First-principles data

Calculations on cubic CdTe(110) with a hexagonal CdSe(10-10) overlayer with r2SCAN+rVV10 with HSE06 band edges yield a valence band offset of CdSe with respect to CdTe of -0.442 eV and a conduction band offset of CdSe with respect to CdTe of -0.276 eV.
Calculations on Y$_{5}$Ge$_{3}$ [No. 193] with r2SCAN meta-GGA yield a compression modulus of 74 GPa.
Calculations on Immm V3B4(001) on R-3m RbYS2(10-14), fit 2 with r2SCAN+rVV10 with HSE06 band edges (remark: this method failed a lab check: a barrier's change between two metals on one substrate) yield an n-type SBH of 0.698 eV and a p-type SBH of 2.52 eV.
With r2SCAN+rVV10 with HSE06 band edges, we obtain for a fcc Ag(111) contact to tetragonal Sr$_{4}$As$_{2}$O(001) (remark: this method failed a lab check: a barrier's change between two metals on one substrate) an n-type SBH of 0.587 eV and a p-type SBH of 1.16 eV.
With r2SCAN+rVV10 with HSE06 band edges, we obtain for β-Mg$_{2}$V$_{2}$O$_{7}$(001) with an orthorhombic YCuS$_{2}$(001) overlayer a valence band offset of YCuS$_{2}$ with respect to Mg$_{2}$V$_{2}$O$_{7}$ of 2.30 eV and a conduction band offset of YCuS$_{2}$ with respect to Mg$_{2}$V$_{2}$O$_{7}$ of 0.726 eV.
With r2SCAN+rVV10, we obtain for I4/mmm In(110) on I4/mcm Hf2Ge(211) an interfacial work of separation of 2.17 J/m^2, a closest atomic contact across the interface of 2.77 Å and a work function difference (In minus Hf$_{2}$Ge) of -0.169 eV.
Calculations on the cubic Cs2PtCl6(110)/cubic GaAs(110) interface with r2SCAN+rVV10 with HSE06 band edges yield a valence band offset of Cs$_{2}$PtCl$_{6}$ with respect to GaAs of -1.98 eV and a conduction band offset of Cs$_{2}$PtCl$_{6}$ with respect to GaAs of -0.130 eV.
With r2SCAN+rVV10 with HSE06 band edges, we obtain for a tetragonal Ti$_{5}$Si$_{4}$(100) contact to rhombohedral RbErS$_{2}$(0001) (remark: this method failed a lab check: a barrier's change between two metals on one substrate; 4f levels left out) an n-type SBH of 2.87 eV and a p-type SBH of 0.297 eV.